DFT results

| crystal | case | method | remark | saturation density of molecules, until sites are exhausted or further molecules bind over 0.5 eV more weakly than the first [molecules per nm²] |
|---|---|---|---|---|
| amorphous HfO2 surface with an OH density of 6.7 nm⁻² | inhibitor layer of p-toluidine (bound by toluidine + OH* → C7H8N* + H2O), 1.19 nm² supercell | ωB97M-V//r²SCAN+rVV10 | r2SCAN+rVV10 missed its lab check on layers' densities and losses; one patch of a glass that a learned potential made; the full layer is unfavourable at 200 °C and 100 Pa | 4.2 |